Calculated properties

Crystal; Symmetry; System; Theory; Remark; Result
Cs2Sr2AsSb; No. 99; neutral V_Cs (9-fold site), 24-atom cell; r²SCAN; -; largest atomic shift in the host crystal 0.212 Å
Nb5Pt; No. 2; -; SevenNet-0 (machine-learned potential); -; cell volume per atom 18 Å³/atom
TiMnGe; No. 46; Sc_Ti (11-fold site), 1 in 12; r²SCAN; doubtful; "D(E) averaged from about 0.4 eV below to about 0.4 eV above E_F 0.440 states/eV per atom; spin polarization ratio near the Fermi energy 2.41 %; total spin magnetic moment of the cell 31.26 Bohr magnetons; largest atomic spin magnetic moment 3.509 Bohr magnetons"
LiCaGaF6(11-20) surface; No. 149; 10.2 Å film; sX-LDA; -; ionisation energy 10.7 eV
TiTaCr4; No. 216; Hf_Ti, 1 in 4; GGA-PBEsol; -; substitution energy E_sub 0.1 eV
Sr2Pt4Ga3Sn; P-4m2; neutral Sn interstitial, 30-atom cell, from the pure elements; r²SCAN+D3(BJ); doubtful: it includes the strain energy of another functional's geometry; E_f 1.5 eV
Ir6CoGa5(0 0 1) surface; No. 71; 12.7 Å film; r²SCAN; doubtful; work function Φ 5.1 eV
Sr2Pt4NiSi3; No. 115; Sn_Si (5-fold site), 1 in 12; r²SCAN+SOC; -; D(E) averaged from about 0.4 eV below to about 0.4 eV above E_F 0.597 states/eV per atom
Fe2GeSi(1 1 0) surface; No. 123; 5.9 Å film; PET-OMat-S (machine-learned potential); -; surface formation energy 1.2 J/m^2
Au4GaSnSb2; I4/mmm; neutral Ga vacancy, 32-atom cell, from the pure elements; r²SCAN; -; E_f 0.8 eV
Pt2Ni2Cu2Al9; No. 164; Zn_Al (next to 6 Ni), 1 in 27; GAM; -; substitution energy E_sub 0.6 eV
ilmenite NiTiO3; R-3; (11-20) surface, 10.0 Å film; HSE; not the ground state; E_vac − E_CBM 4.0 eV
RhCo; C2/m; -; MACE-MPA-0 (machine-learned potential); without LO-TO splitting; highest optical phonon frequency at Γ 215 cm^-1
O1-NiO2; P-3m1; -; r²SCAN+rVV10; -; "calculated maximum bandgap in the neighbourhood of the Fermi energy 1.186 eV; calculated HOMO-LUMO energy gap ΔE_HL 1.186 eV"
Zr5FeSb3; No. 193; Mn_Fe, 1 in 4; GGA-PBEsol; -; "unit cell dimension a 8.551 Å; c-axis length 5.721 Å; mean dopant–neighbour distance over the 8 closest atoms 2.659 Å; lattice volume change on a per-atom basis 0.118 %"
Y2InGaAl4; No. 123; -; HSE; -; cell volume per atom 20 Å³/atom
beta-Mn-type Mo3Al2C; -; -; LDA; doubtful: it includes the strain energy of another functional's geometry; ΔE_f -0.2 eV/atom
YNi4Sb2; P42/mnm; neutral Y vacancy, 28-atom cell; rev-vdW-DF2; -; D(E) averaged from about 0.4 eV below to about 0.4 eV above E_F 0.869 states/eV per atom
InSb2Se; -; neutral Se_In in a sheet, 36-atom cell; GGA-PBEsol; -; D(E) averaged from about 0.4 eV below to about 0.4 eV above E_F 0.395 states/eV per atom
ZrNbNiP; No. 11; -; r²SCAN+rVV10; -; D(E) averaged from about 0.2 eV below to about 0.2 eV above E_F 0.735 states/eV per atom
Ni4Au2Sn7(1 0 0) surface; No. 12; 13.2 Å film; r²SCAN; -; "mean nearest-neighbour (NN) spacing 2.604 Å; film thickness (nucleus to nucleus) 11.42 Å; shortest nearest-neighbor distance 2.523 Å"
orthorhombic Sb2Se3; Pnma; Ti substituting for Sb (3-fold site), 1 in 16; optB88-vdW; -; "total spin magnetic moment of the cell 1 Bohr magnetons; largest atomic spin magnetic moment 0.865 Bohr magnetons"
Ti2Mo2Rh(1 1 0) surface; No. 139; 4.4 Å film; BEEF-vdW; -; D(E) averaged from about 0.2 eV below to about 0.2 eV above E_F 1.340 states/eV per atom
TiPt3(1 0 0) surface; No. 139; 3.9 Å film; HSE; -; calculated band gap E_g 0.0 eV
Mg2CdZnTe4; Pmm2; neutral Zn-on-Te antisite (next to 2 Cd and 2 Mg), 32-atom cell; r²SCAN; -; "calculated maximum bandgap in the neighbourhood of the Fermi energy 1.147 eV; calculated HOMO-LUMO energy gap ΔE_HL 1.147 eV"
AlPSe3; No. 146; two-dimensional crystal, 4 layers; HSE06+D3(BJ); doubtful: the gap is so narrow that the bands may be crossed or inverted; calculated band gap E_g 0.0 eV
InGaAl2O6; No. 160; Ge_Ga, 1 in 4; r²SCAN; -; "unit cell dimension a 3.169 Å; c-axis length 35.78 Å; mean dopant–neighbour distance over the 5 closest atoms 1.853 Å; lattice volume change on a per-atom basis 0.747 %"
hafnium nitride(10-10) surface; No. 194; 10.8 Å film; r²SCAN; -; surface formation energy 2.2 J/m^2
Bi2SSe2; R3m; sheet, 2 layers; optB86b-vdW; doubtful; E_vac − E_CBM 5.8 eV
In2AlN2As; No. 44; -; HSE; doubtful: it includes the strain energy of another functional's geometry; ΔE_f -0.3 eV/atom
Y5Cu4Ga; P4/mmm; (110) surface, 7.3 Å film; HSE12s; -; calculated band gap E_g 0.0 eV
In2AlN3; I-4m2; (100) surface, 8.4 Å film; LDA; -; ionisation energy 5.4 eV